Compound, Case, Functional, Remark, NQCC C_Q for ¹⁷O [MHz], Asymmetry parameter of the nuclear quadrupole interaction
amorphous InGaZnO₄, "O atom (bonded to 2 In and 2 Zn; 3.98 Å from the defect) at interstitial H (charge -1; as a hydroxyl; nearest metals Zn at 2.4 Å, Zn at 2.5 Å, Ga at 2.5 Å, Ga at 2.5 Å and In at 2.8 Å)", r2SCAN meta-GGA, "such values missed their lab check; a learned potential made the glass; metals trap two of the electrons, and in HSE06 such forms are almost never as stable as charge +1", 3.46, 0.30